gas-phase ion-pair formation e⁻ + Rh(dmae) → Rh⁻ + dmae⁺ (rearranged) + e⁻, dmae: 2-dimethylaminoethoxo / ωB97M-V//ωB97X-D3(BJ) (remark: not checked against measurements; a ground state's spin is unsure; spin-contaminated; an atom's spin-orbit lowering may be too small) / thermochemical threshold E_th(0 K): 7.25 eV
gas-phase dissociative electron attachment e⁻ + SiH2F(NsBu2) → SiHF(NsBu2)⁻ + H / B2GP-PLYP-D3(BJ)//ωB97X-D3(BJ) (remark: not checked against measurements) / thermochemical threshold E_th(0 K): 2.62 eV
process MoHF(g) + e⁻ → MoH(g) + F⁺(g) + 2e⁻ / r2SCAN-D4//ωB97X-D3(BJ) (remark: not checked against measurements) / thermochemical threshold E_th(0 K): 22.58 eV
NH2⁺ + TiF3 + 2e⁻ fragmentation channel of gas-phase TiF3(NH2) under electron impact / CCSD(T)//ωB97X-D3(BJ) (remark: not checked against measurements) / thermochemical threshold E_th(0 K): 14.74 eV
the gas-phase dissociative ionization e⁻ + Al(AsH3) → Al + AsH3⁺ + 2 e⁻ / CCSD(T)//ωB97X-D3(BJ) (remark: not checked against measurements) / thermochemical threshold E_th(0 K): 9.87 eV
gas-phase dissociative ionization e⁻ + V(NMe2)4 → V(NMe2)3 + NMe2⁺ + 2 e⁻ / PBE0-D3(BJ)//ωB97X-D3(BJ) (remark: not checked against measurements; a ground state's spin is unsure; the ion is taken intact, though it has a lower isomer) / thermochemical threshold E_th(0 K): 11.57 eV
the gas-phase dissociative electron attachment e⁻ + MgCl(NMe2) → Mg(NMe2) + Cl⁻ / CCSD(T)//ωB97X-D3(BJ) (remark: not checked against measurements) / thermochemical threshold E_th(0 K): 1.31 eV
dissociative attachment process e + SiHF3 → F⁻ + SiHF2 in the gas phase / PBE0-D3(BJ)//ωB97X-D3(BJ) (remark: not checked against measurements) / thermochemical threshold E_th(0 K): 3.50 eV
the gas-phase dissociative ionization e⁻ + CO2 → CO + O⁺ + 2 e⁻ / B2GP-PLYP-D3(BJ)//ωB97X-D3(BJ) (remark: not checked against measurements) / thermochemical threshold E_th(0 K): 19.13 eV
dissociative attachment process e + BF(NH3) → F⁻ + B(NH3) in the gas phase / PBE0-D3(BJ)//ωB97X-D3(BJ) (remark: not checked against measurements) / thermochemical threshold E_th(0 K): 3.79 eV
gas-phase ion-pair formation e⁻ + AlH2(NEtMe2) → AlH2⁻ + NEtMe2⁺ + e⁻ / CCSD(T)//ωB97X-D3(BJ) (remark: not checked against measurements) / thermochemical threshold E_th(0 K): 7.80 eV
gas-phase ion-pair formation e⁻ + BH2Me → BH2⁺ + CH3⁻ + e⁻ / PBE0-D3(BJ)//ωB97X-D3(BJ) (remark: not checked against measurements) / thermochemical threshold E_th(0 K): 12.92 eV
the gas-phase dissociative electron attachment e⁻ + InCl3(NMe3) → InCl3⁻ + NMe3 / B2GP-PLYP-D3(BJ)//ωB97X-D3(BJ) (remark: not checked against measurements) / thermochemical threshold E_th(0 K): -0.76 eV
free-electron attachment to vapor-phase CF3CF2CH3 releasing one fluorine atom and leaving CH3CF2CF2⁻ as a loosely bound adduct of its fragments, parent molecule: 1,1,1,2,2-pentafluoropropane / r2SCAN-D4//ωB97X-D3(BJ) (remark: not checked against measurements) / thermochemical threshold E_th(0 K): 3.89 eV
gas-phase dissociative electron attachment e⁻ + PdCp(OH) → Pd(OH) + Cp⁻ / ωB97M-V//ωB97X-D3(BJ) (remark: not checked against measurements; a ground state's spin is unsure) / thermochemical threshold E_th(0 K): 0.27 eV
the gas-phase ion-pair formation e⁻ + BH3(OMe2) → BH2(OMe2)⁺ + H⁻ + e⁻ / r2SCAN-D4//ωB97X-D3(BJ) (remark: not checked against measurements) / thermochemical threshold E_th(0 K): 8.66 eV